First-principles data

With rVV10, we obtain for InGa3Te3S [P3m1] (at 2 GPa) a cell volume per atom of 28.9 Å³/atom. With DFT (LDA), we obtain for trigonal LaPtSbO6 [P312] (under biaxial strain of +1.6% in the (0001) plane, other dimensions fixed) a calculated direct gap E_g,dir of 2.426 eV. With TASK, we obtain for hexagonal barium palladium oxide BaPdO3 [P6_3/mmc] (remark: doubtful) a hole effective mass m_h* harmonically averaged over directions of 3.370 m0. Calculations on tetragonal AgIn2AsS2 [I-4m2] with DFT-r2SCAN yield a cell volume per atom of 25.9 Å³/atom.